DFT results

Task: estimate the CCSD(T) embedded in RPA+ result for Ag hopping between interstitial positions in wurtzite aluminum nitride (singly positive) (remark: this method missed its lab check).
Answer: activation energy for migration in the (0 0 1) plane 0.99 eV

Q: What does HSE give for N on O's site in Sn2O(CN2) [Pccn] (remark: further charges may be stable)?
A: The (0/-1) CTL above the VBM is 0.01 eV and the (0/-1) CTL below the CBM is 1.98 eV.

Q: What does r²SCAN give for LiInMo₃O₈ [P3m1, trigonal]?
A: The atomic volume is 11.0 Å³/atom.

Task: estimate the r²SCAN result for the (001) surface of GaPO4 [C2221] (ending in half a plane of Ga over O).
Answer: filled surface-state position with respect to the VB maximum 0.66 eV, unoccupied surface-state depth (Ec − Ess) 0.50 eV and isotropic part of the surface stress tensor (positive for tension) -1.0 N/m

Q: What does HSE give for the (111) half-Heusler ScPdSb surface (Sb-terminated, with Pd beneath, from the bulk band edges)?
A: The VBM depth below vacuum is 4.94 eV.

Q: What does r2SCAN+U give for the (011̄) SrNi₂(PO₄)₂ surface [P1̄, triclinic] (O-terminated, with O and O beneath)?
A: The change in distance of the outermost O atoms from the slab midplane on relaxation is -0.10 Å.

Task: estimate the HSE result for N on Se's site in Zn8Se7S [F-43m] (site 4a at 0 0 0).
Answer: (0/-1) CTL above the VBM 0.12 eV and (0/-1) CTL below the CBM 2.35 eV

Task: estimate the r²SCAN result for the (011) VIr₂Al₈ surface [Immm, orthorhombic] (terminated by half a plane of V, with Al beneath).
Answer: surface formation energy 1.95 J m⁻²

Task: estimate the r²SCAN result for the (011) surface of RbF·H2O [Pnma] (ending in H over O, H and Rb, from the bulk band edges).
Answer: E_vac − E_CBM -0.13 eV

Q: What does r2SCAN with HSE06 band edges give for a Nd atom occupying a Ti lattice site (NdTi) in Ti₂O(PO₄)₂ [P1̄, triclinic] (atomic position 2i: 0.28, 0.77, 0.15) (remark: further charges may be stable)?
A: The non-4f unpaired-electron count for net charge 0 is 1 and the non-4f unpaired-electron count for net charge -1 is 0.00.

Task: estimate the r2SCAN+U result for the (001) surface of ScVO3 [Pnma] (ending in O over 2 O and Sc, from the bulk band edges).
Answer: E_vac − E_CBM 3.24 eV

Q: What does r2SCAN with HSE06 band edges give for a F atom occupying a Se lattice site (FSe) in MgZn₃Se₄ [P4̄3m, cubic] (in the growth regime where the defect forms most readily)?
A: The E_f(q = +1, EF = E_VBM) is 0.26 eV and the E_f(q = -1, EF = E_VBM) is 4.66 eV.

Task: estimate the r²SCAN result for the (101̄1) hexagonal Mn₃Ge surface [P6₃/mmc, hexagonal] (terminated by 2 Mn, with MnGe beneath).
Answer: isotropic part of the surface stress tensor (positive for tension) 0.4 N/m

Task: estimate the r²SCAN result for alpha-bismuth oxide.
Answer: energy above hull (E_hull) 0.0 meV per atom, cohesive energy of the solid 3.90 eV per atom, crystallographic density Dx 9.27 g/cm³ and formation energy with SOC -1.111 eV per atom
Measurements on it find a cohesive energy of 1735.6 kJ/mol, or 3.5977 eV per atom (298 K, standard enthalpy of atomisation), a density of 9.371 g/cm³ (α (bismite), 298 K, X-ray density) and a formation enthalpy of -573.9 kJ/mol.

Task: estimate the r²SCAN result for the (010) surface of SnP4O12 [Pbcn] (ending in SnP2O4 over 2 O).
Answer: surface formation energy 0.79 J m⁻²

Task: estimate the r2SCAN with HSE06 band edges result for a Co atom occupying an Al lattice site (CoAl) in AgCd₂AlO₄ [I4̄2m, tetragonal].
Answer: zero-phonon line (ZPL) for hole capture at q = 0 1.16 eV, lattice relaxation energy for hole capture by the 0 charge state 0.46 eV, avg. phonon energy (h⁺ capture at q = 0) 58 meV, Huang–Rhys factor S (lower bound, hole capture, q = 0) 7.9, classical hole capture barrier (q = 0) 0.26 eV and emission peak energy for radiative hole capture in charge state 0 0.70 eV

Task: estimate the r²SCAN result for the (100) surface of PuB6 [Pm-3m] (ending in Pu over B).
Answer: work function Φ 2.61 eV

Task: estimate the r²SCAN result for the (20-1) surface of Ca2Cu2Al3 [C2/m] (ending in half a plane of Ca over Al).
Answer: isotropic part of the surface stress tensor (positive for tension) 0.7 N/m

Q: What does r2SCAN+rVV10 give for the (10-14) surface of Bi5Ga3Cl12 [R-3c] (ending in Cl over Ga, Cl, Cl, BiCl, Cl, Cl and Bi, from the bulk band edges)?
A: The E_vac − E_CBM is 5.17 eV.

Task: estimate the r2SCAN with HSE06 band edges result for the Li interstitial (Liᵢ) in beta-platinum dioxide (in equilibrium with the host's decomposition products) (remark: further charges may be stable).
Answer: E_f(q = +1, EF = E_VBM) 0.27 eV

Task: estimate the r²SCAN result for the (010) CrB-type YGe surface [Cmcm, orthorhombic] (Y-terminated, with Ge beneath).
Answer: work function Φ 2.48 eV

Q: What does r²SCAN give for an isolated Cu solute atom in TmMn₁₂ [I4̄m2, tetragonal] (remark: it replaces Mn; with a chemical potential of 0.0 eV for the replaced atom)?
A: The enthalpy of dissolution of the solute from its elemental form is -0.22 eV.

Task: estimate the r²SCAN result for the (10-10) surface of Cr2N [P-31m] (ending in Cr2N over Cr2N and Cr2N).
Answer: change in distance of the outermost N atoms from the slab midplane on relaxation 0.10 Å and change in distance of the outermost Cr atoms from the slab midplane on relaxation 0.07 Å

Q: What does r2SCAN with HSE06 band edges give for a native Ag interstitial (Agᵢ) in Ag₄SiO₄ (silver orthosilicate) [P4₂/n, tetragonal]?
A: The no. of unpaired e⁻ (charge +1) is 0.00 and the no. of unpaired e⁻ (charge 0) is 1.